Compound; experiment; Theory; Lattice constant a [Å]; Density [g/cm³]; Mean distance to the nearest neighbour [Å]
B1 sodium iodide; a = 6.473 Å (rocksalt, 298 K), density 3.665 g/cm³ (NaCl type); DFT-r2SCAN; 6.451; 3.709; 3.225